Computed values

Hf$_9$N$_{10}$ [No. 12] | r2SCAN | net magnetic moment: 0.00 μB per atom
Mg$_{24}$Zn$_7$GeO$_{32}$ [No. 221] | r2SCAN | net magnetic moment: 0.00 μB per atom
Li$_3$B$_3$Te$_2$O$_{12}$ [No. 230] | r2SCAN | net magnetic moment: 0.00 μB per atom
Ba$_4$Zr$_{15}$N$_{20}$ [No. 2] | r2SCAN | net magnetic moment: 0.00 μB per atom
Cs$_2$Ge$_2$Se$_5$ [No. 215] | r2SCAN+rVV10 | net magnetic moment: 0.00 μB per atom
Ca2Sc8N9 [R-3m] | r2SCAN | net magnetic moment: 0.00 μB per atom
Nb$_2$VC$_2$ [No. 12] | r2SCAN | net magnetic moment: 0.00 μB per atom
Cu$_2$InAlSeS$_3$ [No. 1] | r2SCAN+rVV10 | net magnetic moment: 0.00 μB per atom
Ca$_7$BeMn$_8$Te$_8$O$_{48}$ [No. 143] | HSE06 (remark: the magnetic order is undecided) | net magnetic moment: 0.00 μB per atom
TaRe [No. 221] | r2SCAN+rVV10 | net magnetic moment: 0.00 μB per atom
Co$_3$Ni$_4$ZnGa$_4$ [No. 164] | r2SCAN (remark: the magnetic order is undecided) | net magnetic moment: 0.00 μB per atom
SnSbTeSI [No. 166] | r2SCAN+rVV10 | net magnetic moment: 0.00 μB per atom
SrAu$_2$O$_2$ [No. 141] | r2SCAN | net magnetic moment: 0.00 μB per atom
CsIr$_2$Si$_2$ [No. 139] | r2SCAN | net magnetic moment: 0.00 μB per atom
NiPd3AuHgAl3 [Amm2] | r2SCAN | net magnetic moment: 0.00 μB per atom
SnV$_2$Br$_6$ [No. 163] | r2SCAN+rVV10 | net magnetic moment: 0.00 μB per atom
SrLaNiO$_4$ [No. 63] | r2SCAN | net magnetic moment: 0.00 μB per atom
BaSn2O5 [C2/c] | HSE06 | net magnetic moment: 0.00 μB per atom
Sc2RuSi2 [P4/mbm] | PBEsol | net magnetic moment: 0.00 μB per atom
TlAl$_7$Cr$_7$SnSb$_8$O$_{48}$ [No. 5] | r2SCAN+U (remark: the magnetic order is undecided) | net magnetic moment: 0.19 μB per atom
SrGeTe2 [R-3m] | r2SCAN | net magnetic moment: 0.00 μB per atom
C15 TaCr$_2$ | PBEsol | net magnetic moment: 0.00 μB per atom
La$_4$Ga$_4$H [No. 8] | r2SCAN | net magnetic moment: 0.00 μB per atom
CsTiON [No. 61] | r2SCAN | net magnetic moment: 0.00 μB per atom